DFT results

LiBaPO4 (space group P31c), electrons by r²SCAN with spin–orbit coupling -> Seebeck coefficient at 600 K (doping 1e+18 per cm³) -513 μV/K, Seebeck coefficient at 600 K (doping 1e+19 per cm³) -317 μV/K, Seebeck coefficient at 600 K (doping 1e+20 per cm³) -139 μV/K
1T-ZrTe$_2$ (space group P$\bar{3}$m1, trigonal), mobile electrons by HSE06 with spin–orbit coupling -> Seebeck coefficient at 600 K (doping 1e+18 per cm³) -29 μV/K, Seebeck coefficient at 600 K (doping 1e+19 per cm³) -29 μV/K, Seebeck coefficient at 600 K (doping 1e+20 per cm³) -33 μV/K, Seebeck coefficient at 600 K (doping 1e+21 per cm³) -46 μV/K
ordered Sn$_{0.5}$Ge$_{0.5}$PO$_4$ (space group C2/m, monoclinic), mobile electrons by HSE06 with spin–orbit coupling -> Seebeck coefficient at 600 K (doping 1e+18 per cm³) -669 μV/K, Seebeck coefficient at 600 K (doping 1e+19 per cm³) -473 μV/K, Seebeck coefficient at 600 K (doping 1e+20 per cm³) -292 μV/K, Seebeck coefficient at 600 K (doping 1e+21 per cm³) -144 μV/K
Al$_5$AgSe$_8$ (space group P$\bar{4}$2m, tetragonal), mobile electrons by r²SCAN with spin–orbit coupling -> Seebeck coefficient at 600 K (doping 1e+18 per cm³) -516 μV/K, Seebeck coefficient at 600 K (doping 1e+19 per cm³) -328 μV/K, Seebeck coefficient at 600 K (doping 1e+20 per cm³) -175 μV/K, Seebeck coefficient at 600 K (doping 1e+21 per cm³) -78 μV/K
Sn$_3$Bi$_2$Te$_2$S$_4$ (space group R$\bar{3}$m, rhombohedral), holes in the valence band by HSE06 with spin–orbit coupling -> Seebeck coefficient at 600 K (doping 1e+18 per cm³) 33 μV/K, Seebeck coefficient at 600 K (doping 1e+19 per cm³) 189 μV/K, Seebeck coefficient at 600 K (doping 1e+20 per cm³) 209 μV/K, Seebeck coefficient at 600 K (doping 1e+21 per cm³) 52 μV/K
Ta$_2$SnO$_6$ (space group C2/m, monoclinic), mobile electrons by r²SCAN with spin–orbit coupling -> Seebeck coefficient at 600 K (doping 1e+18 per cm³) -691 μV/K, Seebeck coefficient at 600 K (doping 1e+19 per cm³) -493 μV/K, Seebeck coefficient at 600 K (doping 1e+20 per cm³) -299 μV/K, Seebeck coefficient at 600 K (doping 1e+21 per cm³) -130 μV/K
C10H24BrN2NaO5 (space group C2), electrons by r²SCAN with spin–orbit coupling (remark: The electrons are so heavy that they may hop rather than move in bands, which the calculation assumes) -> Seebeck coefficient at 600 K (doping 1e+18 per cm³) -765 μV/K, Seebeck coefficient at 600 K (doping 1e+19 per cm³) -566 μV/K, Seebeck coefficient at 600 K (doping 1e+20 per cm³) -367 μV/K, Seebeck coefficient at 600 K (doping 1e+21 per cm³) -162 μV/K
Mo$_2$GaLiO$_8$ (space group P$\bar{1}$, triclinic), holes in the valence band by r²SCAN with spin–orbit coupling (remark: The holes are so heavy that they may hop rather than move in bands, which the calculation assumes) -> Seebeck coefficient at 600 K (doping 1e+18 per cm³) 842 μV/K, Seebeck coefficient at 600 K (doping 1e+19 per cm³) 644 μV/K, Seebeck coefficient at 600 K (doping 1e+20 per cm³) 446 μV/K, Seebeck coefficient at 600 K (doping 1e+21 per cm³) 252 μV/K
ordered In$_{0.5}$Ga$_{0.5}$N (space group Pmc2$_1$, orthorhombic), holes in the valence band by HSE06 with spin–orbit coupling -> Seebeck coefficient at 600 K (doping 1e+18 per cm³) 640 μV/K, Seebeck coefficient at 600 K (doping 1e+19 per cm³) 444 μV/K, Seebeck coefficient at 600 K (doping 1e+20 per cm³) 260 μV/K, Seebeck coefficient at 600 K (doping 1e+21 per cm³) 129 μV/K
PdCoP (space group P4/nmm, tetragonal), mobile electrons by r²SCAN with spin–orbit coupling (remark: The undoped crystal's own electrons and holes change the coefficient by 10 μV/K or more up to 10²¹ per cm³ at 300 K, up to 10²¹ at 600 K and up to 10²¹ at 900 K, and the second set's often at heavier doping and lower temperature too. Those values hang on the overlap, and on giving electrons and holes the same relaxation time. r2SCAN can close a real gap. HSE06 gives these bands no gap) -> Seebeck coefficient at 600 K (doping 1e+18 per cm³) -37 μV/K, Seebeck coefficient at 600 K (doping 1e+19 per cm³) -38 μV/K, Seebeck coefficient at 600 K (doping 1e+20 per cm³) -39 μV/K, Seebeck coefficient at 600 K (doping 1e+21 per cm³) -47 μV/K
Cu$_7$BaK$_3$S$_6$ (space group C2/m, monoclinic), holes in the valence band by r²SCAN with spin–orbit coupling (remark: The undoped crystal's own electrons and holes change the coefficient by 10 μV/K or more up to 10¹⁸ per cm³ at 300 K, up to 10¹⁹ at 600 K and up to 10²⁰ at 900 K, and the second set's often at heavier doping and lower temperature too. Those values, of which some even have their sign reversed, hang on the gap, and on giving electrons and holes the same relaxation time. r2SCAN usually makes a gap too narrow. HSE06 gives these bands a gap of 1.12 eV) -> Seebeck coefficient at 600 K (doping 1e+18 per cm³) -101 μV/K, Seebeck coefficient at 600 K (doping 1e+19 per cm³) 185 μV/K, Seebeck coefficient at 600 K (doping 1e+20 per cm³) 248 μV/K, Seebeck coefficient at 600 K (doping 1e+21 per cm³) 89 μV/K
TiAl$_4$La$_4$SrO$_{15}$ (space group Cmmm, orthorhombic), mobile electrons by HSE06 with spin–orbit coupling -> Seebeck coefficient at 600 K (doping 1e+18 per cm³) -735 μV/K, Seebeck coefficient at 600 K (doping 1e+19 per cm³) -537 μV/K, Seebeck coefficient at 600 K (doping 1e+20 per cm³) -339 μV/K, Seebeck coefficient at 600 K (doping 1e+21 per cm³) -144 μV/K